First-principles data

surface reaction CH2C(CH)NH2(ads) → CH2C(C)NH2(ads) + H(ads) on the Mo/N-terminated (001) plane of β-Mo2N | r²SCAN+rVV10//rev-vdW-DF2 (remark: not checked against measurements; the program warned about an electronic state) | reaction energy at infinite separation of the adsorbed species: -0.03 eV
WN (Pm-3m), Ni dopant on a W site, chemical potentials bounded by the elemental phases or spontaneous vacancy formation, competing compounds not considered | PBEsol on r²SCAN geometries (remark: not checked against measurements) | Ni impurity formation energy in the W-rich limit, referenced to bulk Ni: 2.58 eV | Ni impurity formation energy in the N-rich limit, referenced to bulk Ni: 1.48 eV
the gas-phase dissociation Hnacnac → CH3NC(CH3)CHCCH3 + NHMe, parent molecule: N,N'-dimethyl-2,4-pentanediimine (enamine) | B2GP-PLYP-D3(BJ)//ωB97X-D3(BJ) (remark: not checked against measurements) | ΔE_diss(0 K): 4.44 eV
coherent epitaxial Ni film on Rh(111) | PBEsol (remark: the same calculation in r2SCAN+rVV10 missed its lab check on wetting) | film growth energy per atom for ML 1 with unstrained bulk metal as the reference (negative sign = wetting): 0.15 eV | per-atom energy of added monolayer 2 with the unstrained bulk metal as zero: 0.14 eV | per-atom energy of added monolayer 3 with the unstrained bulk metal as zero: 0.20 eV | formation energy of the first monolayer per unit area, from the bulk metal and the bare substrate: 0.40 J/m² | binding energy per atom of the first monolayer relative to free atoms (positive = bound): 5.31 eV | energy cost per atom of placing the first monolayer in the second layer, with the substrate's top layer above it: -0.02 eV
CH2CHCH2 on Ir(111), slab area 1.03 × 10⁻¹⁴ cm² per cell | RPBE//rev-vdW-DF2 (remark: lies above a mixture of thinner and denser layers in rev-vdW-DF2) | mean energy of formation per adsorbate from CH4(g) and H2(g) at 5.8 per nm²: 4.22 eV
slab of Si(111) whose top-layer atoms are each capped with one F, etch step (*Si)3SiF + MeOH(g) → (*Si)3Si(OCH3) + HF(g) (MeOH replacing F), simulation box with 1.15 nm² in-plane area | HSE06-D3(BJ)//r²SCAN+rVV10 with a ωB97M-V cluster correction (remark: not checked against measurements) | pre-reaction adsorption energy (negative = favorable): -0.32 eV | ΣE(isolated products) − ΣE(isolated reactants): 0.08 eV | adsorbed product complex energy with respect to the isolated reactants: -0.06 eV | E_des of the gaseous product: 0.14 eV
amorphous SiO2 with 4.1 OH per nm², reaction O-H* + MoOF4 → O-MoOF3* + HF, 1.45 nm² cell | HSE06-D3(BJ)//r²SCAN+rVV10 (remark: not checked against measurements; one patch of a glass that a learned potential made; the slab has a lower form) | reaction energy from the separated reactants to the adsorbed products: -0.74 eV | ΔEr for non-interacting reactants going to non-interacting products: -0.55 eV | ΔE_des (gaseous product): 0.20 eV
a bilayer of GaSe-type In2SSe (Se-In-In-S from the bottom) on InSe sliding from AbbA BccB to AbbA CaaC stacking, sites lettered from the bottom, anions in capitals, strained to a common lattice | r²SCAN+rVV10 (remark: not checked against measurements) | in-plane lattice parameter a: 3.966 angstrom | equibiaxial strain in the InSe layer: -0.97 % | biaxial strain of the GaSe-type In2SSe (Se-In-In-S from the bottom) layer: 0.93 % | magnitude of the electrostatic potential step across a lone GaSe-type In2SSe layer on this lattice: 0.169 V | change in the electrostatic potential step (top vacuum minus bottom vacuum): 9.1 mV | switchable out-of-plane polarization P_2D (half the absolute change in dipole per area): 0.040 pC/m
the gas-phase dissociative ionization e⁻ + GeH3I → GeH2I + H⁺ + 2 e⁻ | r²SCAN-D4//ωB97X-D3(BJ) (remark: not checked against measurements) | thermodynamic threshold energy at 0 K: 16.91 eV
V_O + Cl near the interface of a-Al2O3 on a-InGaZnO4, at a depth of 0.6 Å in amorphous Al2O3 from interface 1 | HISS (remark: one site in one model; a lower structure may be missing; not checked against measurements) | Cl binding energy with EF at the valence band edge of a-InGaZnO4 (free-atom reference, positive = bound): -1.19 eV | binding energy with respect to atomic Cl (positive = exothermic binding) at EF = EV + Eg/2 of amorphous InGaZnO4: 0.59 eV | energy released on binding a free Cl atom, with the Fermi level at the conduction-band minimum of amorphous InGaZnO4: 2.37 eV
W (Im-3m), unsupported (110) film with a thickness of 0.67 nm, made, 3 atomic planes, ordered array of 7 Cl adatoms per nm² on the upper surface | RPBE on rescaled r²SCAN geometries (remark: this method missed its lab check on elements' work functions) | WF (avg. of top and bottom faces): 4.50 eV
TiCl4 adsorbed on the fluorinated m-HfO2(-111) surface with a surface F density of 18.3 nm⁻², adsorbed as the whole molecule, 0.76 per square nanometre | r²SCAN+rVV10 (remark: not checked against measurements; partly dissociated, with a bond stretched by over 18%; the surface is metastable, as it has a lower form; a bond of the surface opens) | adsorption energy (negative if bound): -1.04 eV